{"formula": "SiF₂I₂ on the Ru/Si-terminated CsCl-type RuSi(110) surface", "xc": "rev-vdW-DF2", "remark": "this method missed its lab check on binding energies; an adsorbed state has a lower form, perhaps behind a barrier", "G_ads (harmonic), 10 Pa, 200 °C [eV]": 0.44, "G_ads (harmonic), 10 Pa, 300 °C [eV]": 0.70, "G_ads (harmonic), 10 Pa, 400 °C [eV]": 0.96}
{"formula": "amorphous gallium zinc oxide with an atomic Ga:Zn ratio of 1:2", "case": "O atom (bonded to 2 Ga and 1 Zn at 1.82 to 2.05 Å), undefected host, quenched structure no. 2", "xc": "HSE06 on r²SCAN geometries", "remark": "such values missed their lab check; a learned potential made the glass; the sign means little, as η is near 1", "nuclear quadrupole coupling constant C_Q of ¹⁷O [MHz]": 5.25}
{"formula": "gas-phase dissociative electron attachment e⁻ + SiMeF → SiF + CH3⁻", "xc": "CCSD(T)//ωB97X-D3(BJ)", "remark": "not checked against measurements", "thermodynamic energy threshold E_thr at 0 K [eV]": 3.15}
{"formula": "a-In–Ga–Zn–O with cation ratio In:Ga:Zn = 1:3:6", "case": "O atom (bonded to 1 In, 1 Ga and 2 Zn; 3.37 Å from the defect) at an O vacancy (charge +2; the missing O was bonded to 1 Ga and 3 Zn; nearest metals Zn at 2.1 Å, Ga at 2.3 Å, Zn at 2.5 Å, Zn at 2.6 Å and Zn at 3.1 Å)", "xc": "HSE06 on r²SCAN geometries", "remark": "such values missed their lab check; a learned potential made the glass; includes a lasting rearrangement of the glass", "nuclear quadrupole coupling constant C_Q of ¹⁷O [MHz]": -2.94}
{"formula": "regular Si atom (as a self-trapping site) near the interface of HfO2/SiO2 on Si0.75Ge0.25(001) strained to Si", "case": "0.9 Å into the amorphous SiO2 from interface 3, the second interface of SiO2 with HfO2, at a site bonded to 4 O, Fermi level at the VBM of Si0.75Ge0.25", "xc": "DFT-HSE06", "remark": "one site in one model; not checked against measurements", "E_f(0) vs. as-built neutral site [eV]": 0.00}
{"formula": "4H-SiC", "case": "complex of substitutional Mg on the Si site and a vacancy on the C sublattice, 4H polytype, charge +1, spin 1/2, on the hexagonal site of Si and the quasi-cubic site of C, about C1 symmetry, nucleus: Mg with 3 C at 2.08 to 2.21 Å, part of the defect, 2.21 Å from the atom with the most spin", "xc": "DFT-HSE06", "magnesium-25 quadrupole coupling constant eQV_zz/h [MHz]": -18.7, "ηQ": 0.41, "local spin population from Voronoi analysis [electrons]": 0.055, "local s-channel spin population (PAW-sphere projection) [electrons]": -0.003, "p-orbital spin population in the atom's PAW sphere [electrons]": 0.017, "Nd↑ − Nd↓ in the atom's PAW sphere [electrons]": 0.006}
{"formula": "adsorbed C₂H₅ on the Al-terminated (001) surface of θ-CuAl₂", "case": "1.46 nm² surface supercell", "xc": "RPBE//rev-vdW-DF2", "remark": "not checked against measurements", "average formation energy per adsorbed species at 0.7 per square nanometre, relative to CH₄ and H₂ in the gas phase [eV]": 1.36, "average formation energy per adsorbed species at 1.4 per square nanometre, relative to CH₄ and H₂ in the gas phase [eV]": 1.34, "average formation energy per adsorbed species at 2.7 per square nanometre, relative to CH₄ and H₂ in the gas phase [eV]": 1.37}
{"formula": "Ti on Hf's site in a stack of monoclinic HfO2(001) between Ti3AlC(001) electrodes", "case": "3.0 Å from the electrode's outer plane at interface 1, at a site bonded to 6 O, 7.5×10¹³ per cm²", "xc": "DFT-HSE06", "remark": "one site in one model; includes a false magnetism of the electrode", "defect-induced gain in Bader electrons of the electrode": -0.21, "atoms-in-molecules (AIM) net charge on the titanium atom [e]": 2.01}